According to SCAN, pyrite-type MgTe2 (space group Pa-3) (remark: doubtful: it includes the strain energy of another functional's geometry) has an E_form of -0.67 eV per atom.

At the SCAN+rVV10 level, Ca₂LaO₃ (space group P3̄m1, #164) (remark: doubtful: it includes the strain energy of another functional's geometry) shows an E_form of -3.23 eV per atom.

At the PET-OMAD-S (machine-learned potential) level, CdSnZn₂Te₄ (space group I4̄, #82) shows an E_form of -0.25 eV per atom.

At the r2SCAN+D3(BJ) level, Pt3SSe2Te3 (space group P3m1) shows an E_form of -0.40 eV per atom.

According to LAK, ZrAgAl (space group P6̄m2, #187) has an E_form of -0.23 eV per atom.

At the PET-OMat-S (machine-learned potential) level, Cs2PuBr5Cl (space group Cm) shows an E_form of -1.86 eV per atom.

According to DFT-LDA, LiBiCl₆ (space group P312, #149) has an E_form of -0.99 eV per atom.

According to SevenNet-0 (machine-learned potential), Ba2Mg2O2SeTe (space group P3m1) has an E_form of -2.01 eV per atom.